Formula & Symmetry & Functional & DOS near EF (about ±0.2 eV) [states/eV per atom] & Highest spin moment of any atom [μB] \\
\hline
TiV3Pb2Ge2 & P3m1 & DFT-LDA & 0.687 & 0.000 \\